DFT results

La2Pt6Zn, (0001) slab, approximately 12 Å thick, indexed in the ordered unit cell, with Ni on the outermost Pt sites by mBEEF => work function φ 4.38 eV
TaMoAs2 (10-10) (P-3m1, No. 164), 11.5 Å thick film by r2SCAN+SOC => work function φ 4.64 eV
NbPt, (100) film, about 9 Å thick by DFT-PBEsol => work function φ 4.81 eV
Ni4Cu5 (I4/mmm), (100) surface, 11.2 Å film by DFT-PBEsol => work function φ 4.63 eV
Mg2Ir3Sb, (10-10) slab, approximately 8 Å thick, indexed in the ordered unit cell, with Zn on the outermost Mg sites by DFT (LDA) => work function φ 5.18 eV
Ni6In2C (111) (Fm-3m, No. 225), 8.6 Å thick film by DFT-HSE06 => work function φ 4.84 eV
Y2Cu6Al (11-20) (P-3m1, No. 164), 10.7 Å thick film by r2SCAN+SOC => work function φ 4.21 eV
Nb3Rh (110) (Fm-3m, No. 225), 4.5 Å thick film by DFT-r2SCAN => work function φ 4.31 eV
MgYScAl (110) (F-43m, No. 216), 5.0 Å thick film by DFT-r2SCAN => work function φ 3.53 eV
W6Ag (10-10) (R-3, No. 148), 10.3 Å thick film by optB88-vdW => work function φ 4.85 eV
Cu2Al (10-10) (P-3m1, No. 164), 10.7 Å thick film by PBEsol+D3(BJ) => work function φ 4.54 eV
Ta2Al, (101) slab, film thickness ~10 Å by v2-sregTM => work function φ 4.26 eV
Ta5Mo (110) (P4/mmm, No. 123), 4.6 Å thick film by r2SCAN+SOC => work function φ 4.65 eV
CsNiCl3-type rubidium cobalt trichloride (11-20), 10.4 Å thick film by DFT-PBEsol => work function φ 5.04 eV
La3Ag4Sn2Ge2 (110) (C2/m, No. 12), 19.4 Å thick film by DFT-PBEsol => work function φ 3.52 eV
Ti3Ge (010) (Cmcm, No. 63), 9.1 Å thick film by MVS => work function φ 4.54 eV
SrMg2PtSi (100) (I4mm, No. 107), 6.6 Å thick film by DFT-r2SCAN => work function φ 3.48 eV
MnCoNi2 (I4/mmm), (100) surface, 6.9 Å film by DFT-PBEsol => work function φ 4.71 eV
HfMoN2 (11-20) (P-6m2, No. 187), 7.3 Å thick film by DFT-PBEsol => work function φ 4.11 eV
B1 gallium nitride (110), 13.4 Å thick film by optB88-vdW => work function φ 4.87 eV; vs lab value: GaN (P63mc): work function 4.1 eV
LaRuCoB2 (I-4m2), (100) surface, 9.4 Å film by BEEF-vdW => work function φ 4.19 eV
Sc2AsS (11-20) (R-3m, No. 166), 3.7 Å thick film by r2SCAN+D3(BJ)-ATM => work function φ 3.33 eV
SrCa2Au3 (101) (P4/mmm, No. 123), 10.3 Å thick film by DFT-PBEsol => work function φ 3.04 eV
CrRh2, (010) slab, ~14 Å thick ({10-10} of the parent hexagonal lattice) by WC => work function φ 5.08 eV
Ir2CoZn (P4mm), (110) surface, 7.6 Å film by HSEsol (remark: doubtful) => work function φ 4.96 eV
Ti4BiN2S (11-20) (P-6m2, No. 187), 6.4 Å thick film by WC => work function φ 3.52 eV
La2NiGa6 (111) (Fm-3m, No. 225), 10.2 Å thick film by SOGGA => work function φ 3.76 eV
CrMn2Ga (P4/mmm), (110) surface, 4.0 Å film by DFT-r2SCAN => work function φ 4.37 eV
YRuO3 (Pnma), (001) surface, 5.1 Å film by DFT-PBEsol => work function φ 4.97 eV
Nb2Sn (001) (I4/mmm, No. 139), 4.5 Å thick film by MVS => work function φ 3.30 eV
Au4CuGa, (010) slab, thickness ≈ 11 Å, indexed as {001} in the underlying tetragonal cell by DFT-PBEsol => work function φ 5.03 eV
Au2Ag (001) (I4/mmm, No. 139), 6.1 Å thick film by DFT-r2SCAN (remark: doubtful) => work function φ 4.94 eV